Computed values

a Si dangling bond (backed by three O) with added H near the interface of nitrided SiO2 on Si(001), 5.9 Å into the amorphous SiO2 from interface 1 / HSE (remark: one site in one model; a lower structure may be missing; this method missed its lab check) / binding energy (positive if bound) relative to interstitial H 5.2 Å into the amorphous SiO2 (Fermi level at the VBM of Si) 2.67 eV / binding energy (positive if bound) relative to interstitial H 5.2 Å into the amorphous SiO2 (Fermi level at mid-gap of Si) 3.41 eV / binding energy (positive if bound) relative to interstitial H 5.2 Å into the amorphous SiO2 (Fermi level at the CBM of Si) 3.17 eV